| Formula | Space group | System | Functional | min. optical phonon freq. at Γ (imag. as negative) [1/cm] |
|---|---|---|---|---|
| SnSeS₄ | P2/m | under an applied pressure of 8 GPa | LDA | 87.21 |